compound  space group  case  method  substitutional energy [eV]
CoNiSi4  R-3m  Au substituting for Ni, 1 in 4  PET-OMat-S (machine-learned potential)  2.03